DFT results

Calculations on Ba2GaNbO6 [Fm-3m] with PBEsol yield a lowest q = 0 optical phonon frequency ν_opt (minus sign if imaginary) of 124.9 cm⁻¹, an orientationally averaged electronic relative permittivity ε_r,∞ of 5.139, a polarization-averaged long-wavelength refractive index of 2.267 and a double refraction (n_e − n_o) of 0.000.
With mTASK, we obtain for InAl3P2As2 [P-4m2] a calculated E_g of 2.5 eV.
Calculations on RaSrPd2O6 [P3m1] with PBEsol0 yield a calculated E_g of 4.1 eV.
With r2SCAN, we obtain for La2Rh3Ge [R-3m] (remark: doubtful: two programs disagree under PBEsol) a lattice constant c of 12.02 Å.
With PBEsol, we obtain for La3YLu2Sb3Bi3 [Cm] an electronic DOS in a window of about ±0.4 eV centered on the Fermi energy of 0.194 states/eV per atom, a VRH shear modulus G of 31.78 GPa, a Young's modulus (Voigt–Reuss–Hill average) of 80.82 GPa, a highest Gamma-point phonon wavenumber of the calculated cell of 157.0 cm⁻¹, a LaYSbBi–LaLuSbBi mixing energy (R3m endmembers as reference) of 1.010 meV atom⁻¹ and a Hill-averaged Poisson ratio of 0.272.
With PBEsol, we obtain for Fe3Ga [Immm] (uniaxial strain ε = -1% along [010]) an electronic DOS in a window of about ±0.2 eV centered on the Fermi energy of 0.793 states/eV per atom, a mean Fermi velocity ⟨v_F⟩ of 2.854 10⁵ m/s, a spin polarisation of the electronic states near the Fermi level of -21.44 %, a maximum spin magnetic moment on a single atom of 2.249 μB, a total energy per atom referenced to zero strain of 0.416 meV atom⁻¹ and a uniaxial tensile stress (negative in compression) of -1.170 GPa. Experimentally, unstrained Fe3Ga (Fm-3m) has an ordered moment of 1.5 μB (for Fe, 298 K, site A).
With rVV10, we obtain for YbCd2Sb2 [P-3m1] an electronic DOS in a window of about ±0.2 eV centered on the Fermi energy of 0.037 states/eV per atom.
With LDA, we obtain for BeS [P4_2/mnm] (uniaxial strain ε = +1% along [001]) a total energy per atom referenced to zero strain of 0.746 meV atom⁻¹ and a uniaxial tensile stress (negative in compression) of 1.672 GPa.
With r2SCAN, we obtain for Li3Ga [Fm-3m] (-1.2% biaxial strain parallel to (110)) a D_calc of 2.408 g cm⁻³, an avg. NN distance r_NN of 2.711 Å, a minimum first-shell distance around Ga of 2.713 Å, a maximum first-shell Ga–neighbour separation r_max of 2.742 Å and an ε_⊥ (normal to the (110) plane) of 0.471 %.
Calculations on BeCd4S5 [I-4] (at 2 GPa) with PBEsol yield a calculated E_g of 1.6 eV.
With PBEsol+U, we obtain for Cd4ZnS4Se [R3m] a hole effective mass (harmonic mean over directions) of 0.274 m0.
Calculations on In5Br3I2 [C2/m] with PET-OMAD-S (machine-learned potential) yield a Debye temperature from elastic constants of 97.36 K.